r2SCAN meta-GGA gives CsBe4Bi3 (P4/mmm, #123) a bulk modulus of 33 GPa.
PBEsol+DMFT gives La2Cr2CSi2 (I4/mmm) (at 6 GPa) a largest lasting moment of a d shell in the paramagnet of 0.425 μB, a largest instantaneous moment of a d shell of 1.942 μB and a mass enhancement of the quasiparticles of 1.260.